Formula, Symmetry, System, Functional, Remark, Result
the reaction BN* → B* + N* on Ru/Si-terminated CsCl-type RuSi(110), -, -, rev-vdW-DF2, not checked against measurements; the surface itself rearranges, reaction energy (each species adsorbed separately) 0.84 eV
wurtzite-structure AlN with 16.7% of its cation sites occupied by Lu, -, "(0001) film at +3% biaxial strain, one quasi-random Al40Lu8N48 cell, lowest unconstrained path found for polarization reversal in 48 formula units", PBEsol, not checked against measurements, switching barrier 58.9 meV per formula unit
"AlN(0001), with NH2 on three in four of the top Al atoms and NH3 on the rest, after replacing 3.0 NH2 per nm² by Br", -, 1.00 nm² cell, r2SCAN+rVV10, "a rebuilt layer, which a real surface needn't reach; the polar slab has an unscreened field", shift of the vacuum level from the unmodified surface (against the potential deep in the slab) 1.63 eV
germanium, Fd-3m, "90° Shockley partial dislocation with an F interstitial, Burgers vector 1/6⟨112⟩, line along ⟨110⟩, glide plane (111), core structure: glide set, with the double-period reconstruction, one defect per 16.1 Å of line", r2SCAN, -, "distance from F to its nearest atom (at the core, charge -1) 2.02 Å; Löwdin charge of F (at the core, charge -1) -0.57 e; distance of its best site from the core's centre (charge -1) 2.0 Å; excess Voronoi volume of its best site in the clean core (charge -1) 3.8 %"
ligand-exchange pathway from MoOF4 + Al(CH3)3 to MoO(CH3)F3 + Al(CH3)2F in the gas phase, -, -, PBE0-D3(BJ)//ωB97X-D3(BJ), not checked against measurements, "transition-state enthalpy at 298 K (relative to the separated reactants, singlet path, step 2 of 2) -55.1 kJ/mol"
α-cristobalite SiO2(101) with 4.9 Si-H per nm², -, "etch step (*O)3SiH + HF(g) + NH3(g) → (*O)2SiHF + *OH + NH3(g) (HF breaking the Si-O back bond, with NH3 as the proton's relay), 1.63 nm² cell", r2SCAN+rVV10, the saddle covers only a later part of the step, lower bound on the transition state's imaginary frequency 281 cm-1
CO2 on the TiN(111) surface passivated by a complete layer of NH where the next N layer would be, -, "coverage 1.08 per nm², reacted: CHNO2 (with NH from the surface, on Ti)", r2SCAN+rVV10, not checked against measurements; an idealized termination; other products may be lower, reactive adsorption energy from the gas (negative if exothermic) -0.45 eV
amorphous TiO2 with 4.1 OH/nm², -, "reaction O-H* + MoCl5 → O-MoCl4* + HCl at a full inhibitor layer of bis(dimethylamino)dimethylsilane (bound by SiMe2(NMe2)2 + H* → SiC4H12N* + C2H7N; 2.0 per nm²), less one molecule per cell,, 1.46 nm² cell, gas at 10 Pa", transition-state theory on HSE06-D3(BJ)//r2SCAN+rVV10, not checked against measurements; one patch of a glass that a learned potential made; with estimated vibrations, Arrhenius activation energy of the reaction from the adsorbed state (400 °C) 1.05 eV; log10 of the rate constant of the reaction from the adsorbed state in s⁻¹ (400 °C) 5.4; log10 of the reverse rate constant in s⁻¹ (400 °C) 6.6; log10 of the reaction probability per collision (400 °C) -0.4
"NH2- and NH-covered beta-phase Si3N4(0001) (6.0 and 6.0 per nm², respectively)", -, "Hf atom (bonded to 4 Br, and to N of the surface) of intact adsorbed HfBr4, coverage 0.67 per nm²", r2SCAN on r2SCAN+rVV10 geometries, -, Bader charge of Hf (ground state) 2.27 e
COOH(a) → CO2(a) + H(a) on the Al-terminated (110) face of Al3Ti, -, -, harmonic transition-state theory on optB88-vdW//rev-vdW-DF2, the same calculation in rev-vdW-DF2 missed its lab check on barriers; further bonds break past the saddle, "log10 of the forward rate constant in s⁻¹ (200 °C) 8.0; log10 of the forward rate constant in s⁻¹ (300 °C) 8.9; log10 of the forward rate constant in s⁻¹ (400 °C) 9.4; log10 of the backward rate constant in s⁻¹ (300 °C, per site at unit coverages) 4.2"
isolated neutral Br–Sb atom pair, -, "lowest electronic state found, relative to the separate atoms", scalar-relativistic ωB97M-V, not checked against measurements, interaction energy (2.2 Å apart) -1.985 eV; interaction energy (2.4 Å apart) -2.677 eV
reaction [Mg(OH)(H2O)5]⁺(aq) ⇌ [Mg(OH)2(H2O)4](aq) + H⁺(aq), -, -, ωB97M-V/SMD//B3LYP-D4 with no outer waters and a literature proton hydration energy, this method missed its lab check; the method's mean absolute error on like measurements is 4.1 log units, pKa at 25 °C 15.7; standard Gibbs energy of reaction at 25 °C 89.5 kJ/mol
Si-terminated PtSi(011) slab (axes b < a < c) carrying adsorbed HF, -, -, rev-vdW-DF2, -, F-H bond length within the adsorbate 0.95 Å
nickel disilicide, Fm-3m, r2SCAN structure, r2SCAN, -, product ρλ of resistivity and mean free path (constant mean free path) 13.8 ×10⁻¹⁶ Ω m²
isolated neutral Co–Y atom pair, -, "lowest electronic state found, classical scattering by the repulsive part of the potential, by centre-of-mass energy", scalar-relativistic PBE0, not checked against measurements, momentum-transfer cross section (at 100 eV) 3.56 Å²; momentum-transfer cross section (at 300 eV) 2.33 Å²; momentum-transfer cross section (at 1000 eV) 1.34 Å²; momentum-transfer cross section (at 3000 eV) 0.700 Å²
interstitial N in a stack of monoclinic HfO2(010) between W(110) electrodes with 5.6 more O per nm², -, "1.7 Å from the electrode's outer plane at interface 1, 9.4×10¹³ per cm²", HSE06, one site in one model; the defect moves or rebonds away from this site; only its sign was checked against measurements, shift of the electron barrier (positive if the effective work function rises) 0.11 eV
borophosphosilicate glass with three B and two P to 14 Si (modelled as Si28B6P4O75), -, "one Ne atom, at one cell's lowest site, centred 2.86 Å from the nearest atom of the undisturbed glass, closest contact Ne to O 2.88 Å, at rest", r2SCAN+rVV10, the glass is a bond-switching model, Bader charge of Ne -0.01 e; largest displacement of an atom of the glass 0.02 Å; strain energy of the glass 0.00 eV
gas-phase negative ion formation via e⁻ + SO(OH)2 → S(OH)2⁻ + O, -, parent molecule: sulfurous acid, CCSD(T)//ωB97X-D3(BJ), not checked against measurements, thermochemical threshold energy at 0 K 4.87 eV
HfO2, Pca21, interstitial Cr, r2SCAN, a lower state may be missing, unpaired electrons (charge +5) 1; unpaired electrons (charge +4) 2; unpaired electrons (charge +3) 3; unpaired electrons (charge +2) 2; unpaired electrons (charge +1) 1; unpaired electrons (charge 0) 0.0
"SiH3N(CH3)2/δ-Ni2Si(100) (Ni-terminated, axes b < a < c)", -, -, r2SCAN+rVV10//rev-vdW-DF2, "the same calculation in rev-vdW-DF2 missed its lab check on binding energies; some starts fell apart, so it may be short-lived", harmonic free energy of adsorption at 10 Pa (200 °C) -1.11 eV; harmonic free energy of adsorption at 10 Pa (300 °C) -0.81 eV; harmonic free energy of adsorption at 10 Pa (400 °C) -0.52 eV
gas-phase reaction Sn(iBu)Cl3 → SnHCl3 + Me2C=CH2, -, -, PBE0-D3(BJ), not checked against measurements, activation enthalpy at 298 K (one step) 254.0 kJ/mol; activation entropy at 298 K and 1 bar (one step) -17 J/(mol K)
bare NiAl(110), -, "C atom (bonded to 2 H, C and Al; one of 2 alike) of intact adsorbed AlEt3, coverage 1.08 per nm²", PBEsol ΔSCF on r2SCAN+rVV10 geometries, not checked against measurements, "core-level C 1s binding-energy shift (relative to C bonded to 2 H, C and Al in gaseous AlEt3, after adding the adsorbate-free surface's work function) -1.61 eV"
gas-phase proton-transfer reaction TiI4 + H2O2 → Ti(OOH)I3 + HI, -, -, PBE0-D3(BJ)//ωB97X-D3(BJ), the same calculation in ωB97M-V missed its lab check on transition metals' reaction enthalpies, reaction enthalpy at 298 K -8.9 kJ/mol
gaseous Re(OH)2, -, name: dihydroxorhenium, binary-encounter-Bethe (BEB) theory on Hartree-Fock orbitals with an ωB97M-V threshold, not checked against measurements; its ionization threshold is unsure; Hartree-Fock's electronic state may differ from DFT's; a ground state's spin is unsure, total electron-impact ionization cross section at 70 eV 8.51 Å²; total electron-impact ionization cross section at 100 eV 8.49 Å²; total electron-impact ionization cross section at 200 eV 7.07 Å²; total electron-impact ionization cross section at 500 eV 4.33 Å²; total electron-impact ionization cross section at 1000 eV 2.68 Å²